First-principles data

Q: What does r2SCAN+rVV10 give for BaHgSe$_{2}$ (space group Cmc2$_{1}$, #36)?
A: The mass density is 6.77 g/cm3, the energy relative to the most stable decomposition products is 21 meV atom⁻¹ and the cohesive energy per atom is 3.44 eV/atom.

Task: estimate the r2SCAN+rVV10 result for NaScMg$_{2}$Hf$_{2}$ (space group P-6m2, #187).
Answer: computed bandgap energy 0.0 eV

Q: What does r2SCAN give for inverse Heusler Mn$_{2}$CoSi?
A: The largest site-resolved magnetic moment is 3.09 μB, the magnetic polarization J is 0.78 T and the magnitude of the spin polarisation P at the Fermi energy is 100 %.

Q: What does r2SCAN+U give for the (110) surface of La3CuO6 (space group P2/m)?
A: The surface energy is 0.8 J/m².

Q: What does r2SCAN+rVV10 give for Ag2GaAlTe4 (space group I-4)?
A: The V/N is 30 Å3/atom.

Q: What does r2SCAN+rVV10 give for AlSeI (space group Pnma, #62)?
A: The ΔH$_{f}$ is -0.9 eV/atom.

Q: What does r2SCAN give for the (10-10) surface of Zr2MoC3 (space group P63/mmc)?
A: The surface energy is 2.5 J/m².

Q: What does r2SCAN give for a Ta$_{3}$Hg$_{2}$C$_{2}$(0001) slab (space group R-3m, #166)?
A: The surface energy is 0.8 J/m².

Task: estimate the r2SCAN+rVV10 result for AgGa$_{15}$O$_{16}$F$_{16}$ (space group P2, #3).
Answer: ΔH$_{f}$ -2.3 eV/atom

Q: What does r2SCAN give for Sc$_{4}$Hf$_{3}$ZrFe$_{16}$ (space group Cmm2, #35)?
A: The net spin moment is 1.2 μB/atom.

Task: estimate the DD-r2SCANH with spin-orbit coupling result for Al$_{3}$NbN$_{4}$ (space group P6$_{3}$/mmc, #194).
Answer: DD-r2SCANH minimum direct gap minus fundamental gap 0.10 eV

Q: What does a learned potential, on a structure that the potential relaxed and DFT didn't give for LaYVO5 (space group P21/m)?
A: The V$_{MLIP}$ (MLIP-relaxed geometry, not DFT-relaxed) is 14.05 Å3/atom, the E$_{f}$ (MLIP energy and geometry, not DFT-relaxed) is -3.445 eV/atom and the MLIP energy above competing phases (MLIP-relaxed structure, no DFT relaxation) is 37 meV atom⁻¹.

Q: What does PBEsol give for a NaCaTa$_{2}$N$_{4}$(01-18) slab (space group R-3m, #166)?
A: The WF is 2.5 eV.

Task: estimate the r2SCAN+D4 result for TiNbTe$_{4}$ (space group Cmcm, #63).
Answer: mass density 6.51 g/cm3, energy relative to the most stable decomposition products 45 meV atom⁻¹ and DOS(E$_{F}$) 0.38 per eV per atom

Q: What does r2SCAN give for PbTiO3 (space group R-3)?
A: The mass density is 6.15 g/cm3, the energy relative to the most stable decomposition products is 20 meV atom⁻¹ and the cohesive energy per atom is 5.73 eV/atom.
In the lab, PbTiO3 (P4mm) shows a density of 7.9 g/cm³ (single crystal).

Task: estimate the r2SCAN+rVV10 result for a neutral lanthanum vacancy in La$_{2}$IrSi$_{3}$ (space group Fddd, #70).
Answer: change in total cell magnetization due to one vacancy 0.00 μB